The etch step (*N)2SiF2 + HF(g) → (*N)SiF3 + *NH (HF breaking the Si-N back bond; once the site has reacted with 1 HF; the site also has a dative bond to *NH2) on Si3N4(0001) (β phase) covered by NH2 at 6.0 per nm² and NH at 6.0 per nm² (periodic surface cell, 1.50 nm² in area) was studied in transition-state theory on ωB97M-V//r²SCAN+rVV10 (remark: r2SCAN+rVV10 missed its lab check on barriers; a higher saddle may lie on the way), where its log10 of the pseudo-first-order rate constant in s⁻¹ per free site, from the gas at 1 Torr and 250 °C equals -0.8, its log10 of the pseudo-first-order rate constant in s⁻¹ per free site, from the gas at 1 Torr and 600 °C equals 0.5, its log10(k/s⁻¹) from the adsorbed state at 25 °C equals -5.3, its log10(k/s⁻¹) from the adsorbed state at 250 °C equals 2.4 and its log10(k/s⁻¹) from the adsorbed state at 600 °C equals 6.5.
the reaction MoO2I2* → MoO2I* + I* on Mo(110) precovered with 7.1 CH3 per nm² (1.12 nm² cell) was studied in harmonic transition-state theory on RPBE//rev-vdW-DF2 (remark: the barrier may be too high, as the path starts above the reactants' lowest state; the saddle has no imaginary mode on a rigid slab; DFT didn't follow the whole path; may be too fast, as any rise to the separated fragments isn't counted), where its log₁₀ of the forward rate constant kf (s⁻¹) at 200 °C equals 2.8, its log₁₀ of the forward rate constant kf (s⁻¹) at 300 °C equals 4.4, its log₁₀ of the forward rate constant kf (s⁻¹) at 400 °C equals 5.5 and its log10 of the reactive sticking probability at 300 °C, assuming no blocking by the layer equals -10.8.
MoHF5 + SiH4 → MoH2F4 + SiH3F (gas-phase ligand exchange) was studied in transition-state theory with Eckart tunneling on PBE0-D3(BJ)//ωB97X-D3(BJ) (remark: not checked against measurements; a lower saddle may exist), where its log10 of the high-pressure-limit rate constant (cm³ molecule⁻¹ s⁻¹) at 100 °C equals -21.7, its log10 of the high-pressure-limit rate constant (cm³ molecule⁻¹ s⁻¹) at 200 °C equals -19.9, its log10 of the high-pressure-limit rate constant (cm³ molecule⁻¹ s⁻¹) at 300 °C equals -18.8 and its log10 of the high-pressure-limit rate constant (cm³ molecule⁻¹ s⁻¹) at 400 °C equals -17.9.
Within r²SCAN+rVV10, the removal of one surface atom as Ge(g) on Ge(100)-(2×1) with singly H-capped dimer atoms and 0.8 O/nm² adsorbed (periodic surface cell, 1.28 nm² in area) (remark: not checked against measurements; an upper bound) is found to have a removal energy at the easiest site found, with any ligands taken from the surface of 5.36 eV.